Simulation summary

crystal & space group & case & theory & formation enthalpy [eV/atom] \\
\hline
AgGaO2 & I-42d & - & HSE & -1.24 \\
PtPdCl$_6$ & C2/c & spin-restricted & r²SCAN+rVV10 & -0.68 \\
HfTl$_2$Br$_6$ & P4/mnc & - & rev-vdW-DF2 & -1.21 \\
RuCoO$_4$ & I4$_1$md & - & r²SCAN & -1.18 \\
Ta$_2$CuLiO$_6$ & R3 & - & r²SCAN & -2.59 \\
VAlMgO$_4$ & P4$_1$ & - & r²SCAN+U & -3.01 \\
Sc2TiBe3 & P63/mmc & - & r²SCAN & 0.02 \\
ZnTi$_2$C & P6$_3$/mmc & - & r²SCAN & -0.62 \\
FeV$_2$Si$_2$ & P4/mbm & - & r²SCAN & -0.42 \\
NaSmO2 & Cccm & - & HSE & -2.76 \\
CuCa$_2$O$_2$Cl & R$\bar{3}$m & - & r²SCAN & -2.44 \\
SnAl$_2$MgAs$_4$ & I$\bar{4}$ & - & r²SCAN+rVV10 & -0.49 \\